Simulation summary

tetragonal Ge$_{3}$La$_{2}$O$_{2}$Sc$_{4}$ (I4/mmm), (1 0 1) face, 4.2 Å thin film | GGA-PBEsol | work function: 2.55 eV
tetragonal Ti-Nb-Pt compound TiNbPt$_{6}$ (P4/mmm) | r2SCAN meta-GGA | volume: 15.4 Å³/atom
triclinic ordered In$_{0.5}$Al$_{0.5}$Se (P$\bar{1}$), (1 0 0) face, 14.8 Å thin film | PET-MAD-S 1.6 (machine-learned potential) | surface energy: 0.45 J/m2
monoclinic HfS$_{2}$Se$_{2}$V (Pm), sheet, thickness of 2 layers | rVV10 (remark: doubtful) | work function: 5.81 eV
rhombohedral MgHfO$_{3}$ (magnesium hafnium oxide) (R$\bar{3}$) | GW (G₀W₀@r2SCAN) | calculated band gap: 7.40 eV
rhombohedral Bi2LaO6Sc (No. 146), point defect Cd_Bi (site 2 of 2), on 1 of 6 sublattice sites | PET-OMat-S (machine-learned potential) | substitution energy: 1.07 eV
monoclinic TiSe$_{3}$ (titanium selenide) (P2$_{1}$/m) | rVV10 | density of states within about 0.4 eV of the Fermi level: 0.227 states/eV per atom
tetragonal ordered Hf$_{0.8}$Ti$_{0.2}$Zn (P4/mmm) | GGA-PBEsol | formation energy: -0.21 eV/atom
Co3AuSn2 (P-3m1), (10-10) surface, 14.9 Å film | DFT-LDA | density of states within about 0.2 eV of the Fermi level: 1.136 states/eV per atom | spin polarisation near the Fermi level: -34.97 % | largest spin moment on one atom: 1.387 μB
monoclinic Pb$_{3}$SnS$_{4}$ (lead tin sulfide) (P2$_{1}$/m), (0 1 0) face, 10.3 Å thin film | HSE06 hybrid DFT | calculated band gap: 1.41 eV
Hf6MoAl (C2/m), neutral Al-on-Hf antisite (12-fold site), 32-atom cell, from the pure elements | HSE06 hybrid DFT (remark: doubtful: it includes the strain energy of another functional's geometry) | formation energy: -0.55 eV
tetragonal Mg-Pd-Ga compound MgPdGa (I4mm), neutral antisite Pd on the Ga sublattice, relative to the pure elements, supercell of 27 atoms | SCAN+rVV10 (remark: doubtful: it includes the strain energy of another functional's geometry) | formation energy: -0.24 eV
monoclinic Pb$_{3}$SeSn$_{3}$Te$_{5}$ (P2/m), neutral Pb vacancy (next to 2 Se and 4 Te), relative to the pure elements, supercell of 24 atoms | SOGGA11 | formation energy: 1.48 eV
hexagonal V-Sn compound VSn$_{2}$ (P6$_{2}$22), (0001) face, 7.3 Å thin film | HSE06 hybrid DFT (remark: doubtful) | work function: 4.22 eV
monoclinic ordered GaP$_{0.5}$Sb$_{0.25}$As$_{0.25}$ (Pm) | BEEF-vdW | volume: 24.0 Å³/atom
rutile F$_{2}$Mg, (1 1 0) face, 13.1 Å thin film | r2SCAN meta-GGA | electron affinity: 2.42 eV
monoclinic Mg$_{2}$ZnV$_{2}$O$_{8}$ (magnesium zinc vanadium oxide) (C2/m) | HISS (remark: doubtful) | electron effective mass: 4.09 m_e
monoclinic MoReS$_{3}$Se (P2/m), sheet, thickness of 2 layers | HSE06+D3(BJ) | density of states within about 0.2 eV of the Fermi level: 0.403 states/eV per atom
rhombohedral Bi (R$\bar{3}$m), substitutional Sn impurity, 1/32 substitution | MN15-L (remark: doubtful) | density of states within about 0.4 eV of the Fermi level: 0.241 states/eV per atom
BaSrPtGe (R3m) | GGA-PBEsol | calculated band gap: 0.00 eV
triclinic La-Ag-Zn compound LaAg$_{2}$Zn$_{10}$ (P$\bar{1}$), neutral antisite Ag on the Zn sublattice (next to 2 Ag, 1 La and 11 Zn), 26-atom supercell | v2-sregTM | density of states within about 0.4 eV of the Fermi level: 0.390 states/eV per atom
monoclinic Ta-Nb-W compound Ta$_{2}$NbW$_{4}$ (Cm), neutral antisite W on the Ta sublattice (14-fold site), relative to the pure elements, supercell of 28 atoms | r2SCAN meta-GGA | formation energy: -0.17 eV
tetragonal Y-Rh-Pt compound Y$_{4}$Rh$_{3}$Pt (P4/mmm), Al-for-Pt substitution, 1/4 substitution | PET-OMat-S (machine-learned potential) | substitution energy: 1.95 eV
Zr2V2C3N (C2/m) | r2SCAN meta-GGA | calculated band gap: 0.00 eV